Formula  Space group  Case  experiment  Functional  Remark  Result
TiSn3S4Se4  Pm  substitutional antimony impurity at the tin site (Sb_{Sn}) (site 3 of 3), 1/6 substitution  -  LDA  -  calculated gap between filled and empty levels 0.000 eV
Mo2S3Se  R3m  -  -  TASK  -  calculated gap between filled and empty levels 0.198 eV
MgCuAs (magnesium copper arsenide)  Pnma  neutral magnesium monovacancy (V_{Mg}) (8-fold site), calculated in a cell of 48 atoms  -  PBEsol  -  calculated gap between filled and empty levels 0.000 eV
Sb2Se3  P21/m  substitutional bromine impurity at the selenium site (Br_{Se}) (site 3 of 3), 1/24 substitution  -  PBEsol  -  calculated gap between filled and empty levels 0.000 eV
PdSnSe4 (palladium tin selenide)  C2/m  substitutional arsenic impurity at the selenium site (As_{Se}) (next to 2 Pd and 1 Sn), 1/24 substitution  -  rVV10  -  calculated gap between filled and empty levels 0.000 eV
Ra2IrNiO6 (radium iridium nickel oxide)  Fm-3m  neutral oxygen monovacancy (V_{O}), calculated in a cell of 30 atoms  -  r2SCAN+rVV10  -  calculated gap between filled and empty levels 0.000 eV
BaScAuSe3  P21/m  neutral Au-on-Se antisite (next to 3 Au, 2 Ba and 1 Sc), 24-atom cell  -  PBEsol  -  calculated gap between filled and empty levels 0.000 eV
stannite Cu2ZnGeSe4  -  substitutional phosphorus impurity at the zinc site (P_{Zn}), 1/4 substitution  -  LDA  -  calculated gap between filled and empty levels 0.000 eV
MgBi4O8 (magnesium bismuth oxide)  P-1  substitutional nitrogen impurity at the oxygen site (N_{O}) (next to 3 Bi), 1/16 substitution  -  HSE06  -  calculated gap between filled and empty levels 0.000 eV
BiInMn2O6 (bismuth indium manganese oxide)  R3  -  -  TM  -  calculated gap between filled and empty levels 0.126 eV
C  R-3m  -  -  SOGGA  -  calculated gap between filled and empty levels 0.000 eV
SrAu4Sn intermetallic  F-43m  substitutional barium impurity at the strontium site (Ba_{Sr}), 1/4 substitution  -  r2SCAN  -  calculated gap between filled and empty levels 0.000 eV
AgCu2BiF8 (silver copper bismuth fluoride)  I422  substitutional chromium impurity at the copper site (Cr_{Cu}), 1/4 substitution  -  HISS  -  calculated gap between filled and empty levels 3.112 eV; net spin moment of the cell 7 μB; largest spin moment on one atom 3.286 μB
2H-MoSe2  P63/mmc  substitutional calcium impurity at the molybdenum site (Ca_{Mo}), 25% Ca doping  -  LDA (VWN)  -  calculated gap between filled and empty levels 0.000 eV
Al2NP  R3m  neutral Al vacancy (4-fold site), 52-atom cell  -  LDA  -  calculated gap between filled and empty levels 0.000 eV
HfSnS4 (hafnium tin sulfide)  C2/m  substitutional arsenic impurity at the sulfur site (As_{S}) (next to 2 Hf and 1 Sn), 1/24 substitution  -  r2SCAN+rVV10  -  calculated gap between filled and empty levels 0.076 eV
In2Ga2AsSb3  Pm  -  -  PBEsol0  -  calculated gap between filled and empty levels 0.057 eV
BaSn2Te3  Pmc21  neutral Ba vacancy, 24-atom cell  -  HSE06  doubtful: the step to a band edge, which was taken from another method's bands, may not hold here  calculated gap between filled and empty levels 0.000 eV
AgIn2Po3At  P1  substitutional zinc impurity at the indium site (Zn_{In}) (next to 4 Po), 1/8 substitution  -  optB88-vdW  -  calculated gap between filled and empty levels 0.000 eV
1T-TiS2  -  substitutional ruthenium impurity at the titanium site (Ru_{Ti}), 1/9 substitution  -  HSEsol  doubtful: the moment doesn't fit the electron count, so bands are partly filled on this k-mesh  calculated gap between filled and empty levels 0.000 eV; net spin moment of the cell 1.5 μB; largest spin moment on one atom 1.036 μB
Al5PAsSb3  R3m  substitutional silicon impurity at the aluminum site (Si_{Al}) (next to 3 P and 1 Sb), 1/20 substitution  -  HISS  -  calculated gap between filled and empty levels 0.000 eV
AgInTe2  I-42d  Al substituting for In, 10% Al  undoped AgInTe2 (I-42d): band gap 0.99 eV (300 K, indirect, absorption)  PBEsol  -  calculated gap between filled and empty levels 0.169 eV; calculated widest gap near the Fermi level 0.212 eV
SrTi2Nb2O6 (strontium titanium niobium oxide)  P4/mmm  neutral oxygen monovacancy (V_{O}) (4-fold site), calculated in a cell of 33 atoms  -  HSE06  -  calculated gap between filled and empty levels 0.124 eV
PtSiSb  Pbca  neutral platinum antisite on the silicon site (Pt_{Si}), calculated in a cell of 24 atoms  -  HSE06  -  calculated gap between filled and empty levels 0.000 eV
SnSi6C  P1  neutral carbon monovacancy (V_{C}), calculated in a cell of 32 atoms  -  optPBE-vdW  -  calculated gap between filled and empty levels 0.000 eV
RbSn2Cl5 (rubidium tin chloride)  I4/mcm  substitutional gallium impurity at the tin site (Ga_{Sn}), 25% Ga doping  -  r2SCANh  -  calculated gap between filled and empty levels 1.939 eV; net spin moment of the cell 1 μB; largest spin moment on one atom 0.407 μB
Nb3Al2C (niobium aluminum carbide)  P4132  substitutional selenium impurity at the carbon site (Se_{C}), 1/4 substitution  -  r2SCAN+rVV10  -  calculated gap between filled and empty levels 0.000 eV
Hg4STe3  P-4m2  substitutional silver impurity at the mercury site (Ag_{Hg}) (next to 4 Te), 1/16 substitution  -  PBEsol  -  calculated gap between filled and empty levels 0.000 eV
Cd2HgS3 (cadmium mercury sulfide)  P1  substitutional copper impurity at the cadmium site (Cu_{Cd}) (site 2 of 3), 1/12 substitution  -  HSE06  -  calculated gap between filled and empty levels 0.594 eV; net spin moment of the cell 1 μB; largest spin moment on one atom 0.533 μB
RuAgBi2O6 (ruthenium silver bismuth oxide)  R3  neutral bismuth monovacancy (V_{Bi}) (site 2 of 2), calculated in a cell of 30 atoms  -  PBEsol  doubtful: the moment doesn't fit the electron count, so bands are partly filled on this k-mesh  calculated gap between filled and empty levels 0.000 eV
In5GaAs3Sb3  P3m1  neutral indium monovacancy (V_{In}) (site 1 of 5), calculated in a cell of 36 atoms  -  PBEsol  -  calculated gap between filled and empty levels 0.000 eV
PbO2 (lead oxide)  Pnnm  substitutional sulfur impurity at the oxygen site (S_{O}), 1/16 substitution  -  PBEsol  -  calculated gap between filled and empty levels 0.143 eV